monolayer In₂S₃ in the α-In₂Se₃ structure, biaxial strain ε = -2%, uniform polarization switching, fixed cell; DFT (r2SCAN) (remark: not checked against measurements); switching barrier: 22.97 meV per 5-atom cell
monolayer Ga₂S₃ in the α-In₂Se₃ structure, biaxial strain ε = +2%, uniform polarization switching, fixed cell; r2SCAN+rVV10 (remark: not checked against measurements); switching barrier: 53.07 meV per 5-atom cell